{"compound": "AgInTeSe", "space_group": "Cc", "system": "interstitial H", "method": "HSE06 hybrid DFT", "trap level Et − Ev (+/0) [eV]": 0.91, "trap depth Ec − Et (+/0) [eV]": 0.01}
{"compound": "Te2SeO7", "space_group": "Pmn2_1", "system": "Al incorporated on the Te sublattice (Al_Te)", "method": "HSE06 hybrid DFT", "trap level Et − Ev (-/3-) [eV]": 2.28, "trap depth Ec − Et (-/3-) [eV]": 2.27}
{"compound": "BiInO3", "space_group": "Pna2_1", "system": "In on the Bi site (In_Bi)", "method": "r2SCAN with HSE06 band edges", "remark": "further charges may be stable", "trap level Et − Ev (0/2-) [eV]": 3.16, "trap depth Ec − Et (0/2-) [eV]": 1.02}
{"compound": "1:2 ordered perovskite Ba3MgNb2O9", "system": "Ba on the Mg site (Ba_Mg)", "method": "DD-RSH-CAM", "trap level Et − Ev (2+/0) [eV]": 2.19, "trap depth Ec − Et (2+/0) [eV]": 3.18}
{"compound": "BaSiN2", "space_group": "Cmce", "system": "P incorporated on the Si sublattice (P_Si)", "method": "DD-RSH-CAM", "trap level Et − Ev (+/-) [eV]": 3.83, "trap depth Ec − Et (+/-) [eV]": 0.97}
{"compound": "alpha-Al2O3", "space_group": "R-3c", "system": "complex formed by C incorporated on the Al sublattice and Cl incorporated on the O sublattice (C_Al–Cl_O)", "method": "r2SCAN meta-GGA", "remark": "a lower state of C_Al–Cl_O(+3) may be missing; C_Al–Cl_O can rearrange into a lower defect", "trap level Et − Ev (3+/2+) [eV]": -0.01}
{"compound": "LaBiCu2O2Se2", "space_group": "P4mm", "system": "F incorporated on the Se sublattice (F_Se), crystallographic site 1b, atomic coordinates (0.5, 0.5, 0.82)", "method": "HSE06 hybrid DFT", "trap level Et − Ev (+/0) [eV]": 1.01, "trap depth Ec − Et (+/0) [eV]": 0.00}
{"compound": "BaSiF6", "space_group": "R-3m", "system": "Al incorporated on the Si sublattice (Al_Si)", "method": "DD-RSH-CAM", "remark": "further charges may be stable", "trap level Et − Ev (0/-) [eV]": 3.98, "trap depth Ec − Et (0/-) [eV]": 10.49}